gallium nitride (GaN), Mn-vacancy pair (Mn_{Ga}–V_{Ga}), charge +2, spin 5/2, about Cs symmetry, nucleus: Ga with 4 N at 1.93 to 1.94 Å, 5.57 Å from the atom with the most spin, mean of 2 alike
functional: HSE06 hybrid DFT
remark: a state with opposed spins is lower; the ground state is unsure
CQ(⁶⁹Ga): 11.8 MHz
η: 0.32
Voronoi spin population of the atom: -0.004 electrons
spin-up minus spin-down s occupation in the atom's PAW sphere: -0.006 electrons
p-orbital spin population in the atom's PAW sphere: -0.011 electrons
d-orbital spin population in the atom's PAW sphere: 0.010 electrons